- Zn4InPbSi2As8 (space group Amm2): DFT (r2SCAN) average distance d_avg from Pb to the 4 nearest atoms 2.719 Å